DFT results

r2SCAN+rVV10 gives the band of the bend of OH bonded to Hf and Zn (mixed with the torsion of OH bonded to Hf; one mode per cell) at the reacting site after the step Hf-O-H* + ZnEt2 → Hf-O-ZnEt* + C2H6 (earlier: HfCl4 binds at O-H and loses Cl as HCl, then H2O replaces the grafted group's Cl with OH, releasing HCl (three times)) on low-cristobalite SiO2(101) (single-silanol coverage: 4.9 nm⁻²) (simulation cell of 1.6 nm²) (remark: not checked against measurements; the product may have lower forms; less sure, as it couples to atoms that were held) an IR intensity per cell with the field normal to the surface of 86 km/mol.